Computed values

## 4H-CSi, N_i, 4H polytype, charge +2, spin 1/2, about Cs symmetry, nucleus: C with 4 Si at 1.84 to 1.90 Å, 2.73 Å from the atom with the most spin, mean of 2 alike
HSE06 results
¹³C hyperfine tensor eigenvalue with the smallest absolute value: 4.99 MHz
¹³C hyperfine tensor eigenvalue with the second-largest absolute value: 5.15 MHz
principal ¹³C hyperfine coupling constant of largest magnitude: 13.9 MHz
core-polarization correction to the ¹³C Fermi-contact hyperfine coupling: -2.72 MHz